First-principles data

HgZn4S3Se2 [R3m] by PBEsol (remark: doubtful: the gap is so narrow that the bands may be inverted) → electron band mass 0.07 m0